Simulation summary

RuTi3Zr12Pb16O48 in P1, #1
functional: hybrid DFT (HSE06)
theoretical E_g: 2.10 eV

Ca2MgB2O6 in C2/m, #12
functional: hybrid DFT (HSE06)
theoretical E_g: 6.24 eV

V3Ti3N in Fd-3m, #227
functional: DFT (r2SCAN)
calculated density: 5.52 g/cm³
signed distance to the hull of all other phases (positive above): 83 meV atom⁻¹
cohesive energy per atom: 5.24 eV/atom
density of states at the Fermi level: 1.10 per eV per atom

NdLiGeO4 in Pbcn, #60, (011) surface plane
functional: DFT (r2SCAN)
surface energy σ: 1.18 J m⁻²

Nb3V5 in Cmmm, (114) surface
functional: DFT (r2SCAN)
work function: 4.55 eV

MnIr2 in Cmcm
functional: DFT (r2SCAN)
calculated density: 17.57 g/cm³
signed distance to the hull of all other phases (positive above): 12 meV atom⁻¹
cohesive energy per atom: 6.14 eV/atom
density of states at the Fermi level: 0.56 per eV per atom

SnGe2O6 in C2, #5
functional: DFT (r2SCAN)
shear modulus μ: 16 GPa
Young's modulus of elasticity: 42 GPa

Magnéli phase trivanadium pentoxide in P2/c, #13, (010) surface plane
functional: DFT (r2SCAN)
surface energy σ: 1.38 J m⁻²

SnTiO4 in Pmn21, #31, (010) surface plane
functional: DFT (r2SCAN)
surface energy σ: 1.05 J m⁻²

PtRb2Te2 in Immm, #71
functional: r²SCAN+rVV10
bulk modulus B_0: 27 GPa

MnNaSi2O6 in C2/c, #15
functional: r²SCAN+U
maximum local magnetic moment: 3.34 μB
magnetic polarization J: 0.44 T
energy of the lowest non-ferromagnetic order relative to the ferromagnetic state: 2 meV per magnetic atom

TiSc4N4 in I4/m, #87, (001) surface plane
functional: DFT (r2SCAN)
remark: on (001), next to Sc
ΔE‡_diss(H2*, r²SCAN): 0.16 eV
r2SCAN activation energy for H2 dissociation from the gas phase: 0.075 eV
E_TS for H2 dissociation in r2SCAN: 0.07 eV

Al4Au4Er3 in Immm, #71
functional: DFT (r2SCAN)
remark: 4f levels left out
theoretical E_g: 0.00 eV

hexaiodobenzene (periodobenzene)
functional: r²SCAN+rVV10
calculated density: 4.63 g/cm³
signed distance to the hull of all other phases (positive above): 460 meV atom⁻¹
cohesive energy per atom: 4.12 eV/atom

NaInTe2 in I4/mcm, neutral Te vacancy
functional: r²SCAN+rVV10 with the RPA's correction
RPA-corrected E_f(V_Te): 2.14 eV

AlZn2O2N in Pca21, #29
functional: r²SCAN+rVV10
total magnetic moment per atom: 0.00 μB/atom

ordered Mg0.75Zn0.25Te in I-42m, #121, (102) surface plane
functional: r²SCAN+rVV10
surface energy σ: 0.46 J m⁻²

InHfRh2 in I4/mmm, #139, (112) surface plane
functional: DFT (r2SCAN)
work function: 4.36 eV

ordered Ga0.5Al0.5N in P3m1, #156, (10-10) surface plane
functional: DD-RSH-CAM, as a correction to r²SCAN+rVV10
DD-RSH-CAM electron affinity: 2.00 eV
IP (DD-RSH-CAM, most stable surface): 6.92 eV

Sc7Sb2Te2 in Imm2
functional: DFT (r2SCAN)
formation energy per atom: -0.92 eV/atom

LiTiO(AsO4) in Pnma
functional: hybrid DFT (HSE06)
theoretical smallest valence-to-conduction band separation at the same k-point: 5.36 eV

MoYO3 in Pnma, #62
functional: r²SCAN+U+rVV10
elongation of the equilibrium morphology: 1.01
flatness of the equilibrium crystal habit: 1.034
dominant facet family's share of the equilibrium crystal shape (ECS) area: 50 %
weighted surface energy of the Wulff shape: 1.90 J m⁻²
ΔE_f (5 nm particle): -2.800 eV/atom
degree of sphericity of the equilibrium crystal habit: 0.95

hexagonal Ga2S3 in P61, As on S's site
functional: the study of a defect (r²SCAN, against HSE06's band edges)
defect formation energy (DFE) with E_F at the center of the band gap, under defect-favoring growth conditions: 1.04 eV

PrHI2 in R3m, #160
functional: hybrid DFT (HSE06)
remark: 4f levels left out
theoretical E_g: 3.77 eV

Sc3CO2 in C2/m, #12
functional: DFT (r2SCAN)
total magnetic moment per atom: 0.00 μB/atom

WNbTiBi5O15 in Cc, #9
functional: hybrid DFT (HSE06)
theoretical E_g: 3.25 eV

Ag16Hg8Ge7TcO32 in P2, #3
functional: DFT (r2SCAN)
volume: 15.2 Å^3/atom

Sr3Pt2 in R-3
functional: DFT (r2SCAN)
calculated density: 7.29 g/cm³
signed distance to the hull of all other phases (positive above): -13 meV atom⁻¹
cohesive energy per atom: 4.16 eV/atom
density of states at the Fermi level: 0.39 per eV per atom

GaBe2Ti2 in P4/mbm, #127, (100) surface plane
functional: DFT (r2SCAN)
work function: 3.56 eV

GaS2H in Pca21, #29
functional: hybrid DFT (HSE06)
theoretical E_g: 3.50 eV

CaRhSn2 in Cmcm, (021) surface
functional: DFT (r2SCAN)
surface energy σ: 0.82 J m⁻²

AgPd2Ba6 in P-31m, #162
functional: DFT (r2SCAN)
volume: 47.1 Å^3/atom